Calculated properties

| formula | space group | system | method | result |
|---|---|---|---|---|
| Cu2SiTe3 | Cc | interstitial H | r²SCAN, against HSE06's band edges | ΔE_form(H_i, q = +1) at the VBM 1.55 eV |
| CdInSbTe | R3m | Hᵢ | r²SCAN, against HSE06's band edges | ΔE_form(H_i, q = +1) at the VBM 0.97 eV |
| TlYTeSe | R-3m | interstitial H | r²SCAN+rVV10, against HSE06's band edges | ΔE_form(H_i, q = +1) at the VBM 1.78 eV |
| Cs₄SeTe₃ | Pbam | Hᵢ | the study of a defect (r²SCAN+rVV10, against HSE06's band edges) | ΔE_form(H_i, q = +1) at the VBM 0.95 eV; defect formation energy E_f (EF at midgap, most favorable chemical potentials) 0.59 eV |
| Ho₃N₄OP | I4/mcm | Hᵢ | the study of a defect (r²SCAN, against HSE06's band edges) | ΔE_form(H_i, q = +1) at the VBM -0.39 eV; defect formation energy E_f (EF at midgap, most favorable chemical potentials) 0.97 eV |
| Nb₂O₇SiSr₂ | Pca2₁ | Hᵢ | r²SCAN, against HSE06's band edges | ΔE_form(H_i, q = +1) at the VBM 1.48 eV |
| Ag₂CaSe₄Si | I222 | Hᵢ | r²SCAN+rVV10, against HSE06's band edges | ΔE_form(H_i, q = +1) at the VBM 1.80 eV |
| Be₂C₂Si | P4₂/nmc | Hᵢ | r²SCAN+rVV10, against HSE06's band edges | ΔE_form(H_i, q = +1) at the VBM 0.74 eV |